According to r2SCAN+U, La2CoMnO6 (R-3) has a Mn 3d orbital occupancy per atom of 4.8, an occupied Mn 3d band centre relative to the VBM of -4.28 eV, an O 2p orbital occupancy per atom of 4.9 and an occupied O 2p band centre relative to the VBM of -3.01 eV.

At the r2SCAN+rVV10 level, C14H10O2N2Cl2 (P-1) shows a C 2p orbital occupancy per atom of 2.7, an occupied C 2p band centre relative to the VBM of -5.00 eV, a H 1s orbital occupancy per atom of 0.7, an occupied H 1s band centre relative to the VBM of -6.29 eV, an O 2p orbital occupancy per atom of 4.7 and an occupied O 2p band centre relative to the VBM of -3.35 eV.

At the r²SCAN level, Sr2CaAu4Sn3 (P-4m2) shows an Au 5d orbital occupancy per atom of 9.7, a band center ε_5d − E_F of occupied Au states of -4.89 eV, a Sn 5s orbital occupancy per atom of 1.7, a band center ε_5s − E_F of occupied Sn states of -7.44 eV, a Sn 5p orbital occupancy per atom of 3.5 and a band center ε_5p − E_F of occupied Sn states of -2.67 eV.

According to r2SCAN+U, Cs3Cu2HgF9 (C2) has a F 2p orbital occupancy per atom of 5.7 and an occupied F 2p band centre relative to the VBM of -2.27 eV.

According to r2SCAN+U, Ba2LaCu2NbO8 (I4/mcm) has a Ba 5p orbital occupancy per atom of 5.9, an occupied Ba 5p band centre relative to the VBM of -10.94 eV, a La 5d orbital occupancy per atom of 1.2, an occupied La 5d band centre relative to the VBM of -2.71 eV, a La 4f orbital occupancy per atom of 0.2 and an occupied La 4f band centre relative to the VBM of -1.48 eV.

According to r2SCAN+U, Pb3FeF9·H2O (P-1) has a Pb 6s orbital occupancy per atom of 1.9, an occupied Pb 6s band centre relative to the VBM of -4.46 eV, a Pb 6p orbital occupancy per atom of 0.7, an occupied Pb 6p band centre relative to the VBM of -3.44 eV, a Fe 3d orbital occupancy per atom of 5.5 and an occupied Fe 3d band centre relative to the VBM of -5.80 eV.

According to r²SCAN, AuSn2 (Pbca) has an Au 5d orbital occupancy per atom of 9.6, a band center ε_5d − E_F of occupied Au states of -5.29 eV, a Sn 5s orbital occupancy per atom of 1.6, a band center ε_5s − E_F of occupied Sn states of -7.07 eV, a Sn 5p orbital occupancy per atom of 2.5 and a band center ε_5p − E_F of occupied Sn states of -3.13 eV.

At the r2SCAN+U level, Cs2NiU3O12 (R-3m) shows a U 5f orbital occupancy per atom of 2.4, an occupied U 5f band centre relative to the VBM of -2.02 eV, an O 2p orbital occupancy per atom of 4.6 and an occupied O 2p band centre relative to the VBM of -2.22 eV.

According to r2SCAN+U+rVV10, RbTlWBr6 (P-31c) has a Rb 4p orbital occupancy per atom of 6.0, an occupied Rb 4p band centre relative to the VBM of -10.13 eV, a Tl 6s orbital occupancy per atom of 2.0, an occupied Tl 6s band centre relative to the VBM of -3.79 eV, a Tl 6p orbital occupancy per atom of 0.8 and a W 5d orbital occupancy per atom of 4.3.

At the r²SCAN level, YGa4Al (Pmma) shows an Al 3p orbital occupancy per atom of 1.8 and a band center ε_3p − E_F of occupied Al states of -4.63 eV.

According to r2SCAN+U, MgNi2O4 (P-1) has a Ni 3d orbital occupancy per atom of 8.1, an occupied Ni 3d band centre relative to the VBM of -3.36 eV, an O 2p orbital occupancy per atom of 5.0 and an occupied O 2p band centre relative to the VBM of -3.40 eV.

According to r²SCAN, ScPt2Sn (Cmcm) has a Sc 3d orbital occupancy per atom of 1.8, a band center ε_3d − E_F of occupied Sc states of -2.78 eV, a Pt 5d orbital occupancy per atom of 9.0, a band center ε_5d − E_F of occupied Pt states of -3.56 eV, a Sn 5s orbital occupancy per atom of 1.5 and a band center ε_5s − E_F of occupied Sn states of -7.93 eV.

At the r2SCAN+rVV10 level, CaI2·4H2O (P21/c) shows an O 2p orbital occupancy per atom of 5.1, an occupied O 2p band centre relative to the VBM of -4.79 eV, a H 1s orbital occupancy per atom of 0.4, an occupied H 1s band centre relative to the VBM of -7.55 eV, an I 5p orbital occupancy per atom of 5.6 and an occupied I 5p band centre relative to the VBM of -0.67 eV.

At the r²SCAN level, Mg2Pd4AuSb (R-3m) shows a Pd 4d orbital occupancy per atom of 9.5, a band center ε_4d − E_F of occupied Pd states of -3.06 eV, an Au 5d orbital occupancy per atom of 9.8, a band center ε_5d − E_F of occupied Au states of -4.32 eV, a Sb 5s orbital occupancy per atom of 1.6 and a band center ε_5s − E_F of occupied Sb states of -10.42 eV.

According to r²SCAN, Ca2SiS4 (Fddd) has a Si 3p orbital occupancy per atom of 2.2, a S 3p orbital occupancy per atom of 5.0 and an occupied S 3p band centre relative to the VBM of -1.94 eV.

According to r²SCAN, Ca4AgZn (P4/mmm) has an Ag 4d orbital occupancy per atom of 9.9, a band center ε_4d − E_F of occupied Ag states of -4.99 eV, a Zn 3d orbital occupancy per atom of 10 and a band center ε_3d − E_F of occupied Zn states of -7.13 eV.

According to r²SCAN, high-temperature La2WO6 has an O 2p orbital occupancy per atom of 4.8 and an occupied O 2p band centre relative to the VBM of -2.07 eV.

At the r2SCAN+U+rVV10 level, (NH4)2MnF6 (P63mc) shows a N 2p orbital occupancy per atom of 4.2, an occupied N 2p band centre relative to the VBM of -5.43 eV, a H 1s orbital occupancy per atom of 0.4, an occupied H 1s band centre relative to the VBM of -5.49 eV, a Mn 3d orbital occupancy per atom of 4.6 and an occupied Mn 3d band centre relative to the VBM of -3.01 eV.

At the r²SCAN level, BaZrTeO6 (P-31c) shows a Te 5p orbital occupancy per atom of 1.2, an occupied Te 5p band centre relative to the VBM of -4.73 eV, an O 2p orbital occupancy per atom of 5.0 and an occupied O 2p band centre relative to the VBM of -1.78 eV.

At the r²SCAN level, CePtAl4Ge2 (R-3m) shows an Al 3p orbital occupancy per atom of 2.0, a band center ε_3p − E_F of occupied Al states of -4.08 eV, a Ge 4s orbital occupancy per atom of 1.3, a band center ε_4s − E_F of occupied Ge states of -8.77 eV, a Ge 4p orbital occupancy per atom of 3.1 and a band center ε_4p − E_F of occupied Ge states of -2.78 eV.

According to r2SCAN+rVV10, Rb3Ce2ScS6 (C2/m) has a Rb 4p orbital occupancy per atom of 6.0, an occupied Rb 4p band centre relative to the VBM of -12.05 eV, a Ce 5d orbital occupancy per atom of 1.7, a Ce 4f orbital occupancy per atom of 1.2, an occupied Ce 4f band centre relative to the VBM of -0.35 eV and a Sc 3d orbital occupancy per atom of 1.5.

At the r2SCAN+rVV10 level, Ba2NiBiN (P4/mmm) shows a Ba 5p orbital occupancy per atom of 6.0, a band center ε_5p − E_F of occupied Ba states of -13.86 eV, a Ni 3d orbital occupancy per atom of 8.6, a band center ε_3d − E_F of occupied Ni states of -2.06 eV, a Bi 6s orbital occupancy per atom of 1.8 and a band center ε_6s − E_F of occupied Bi states of -10.28 eV.

According to r2SCAN+U, Mn3(AsO4)2 (P21/c) has a Mn 3d orbital occupancy per atom of 5.2, an occupied Mn 3d band centre relative to the VBM of -2.46 eV, an As 4s orbital occupancy per atom of 0.5, an occupied As 4s band centre relative to the VBM of -9.75 eV, an As 4p orbital occupancy per atom of 1.2 and an occupied As 4p band centre relative to the VBM of -6.11 eV.

At the r²SCAN level, Ba3Ni4As4 (Pmmm) shows an As 4p orbital occupancy per atom of 4.2 and a band center ε_4p − E_F of occupied As states of -3.05 eV.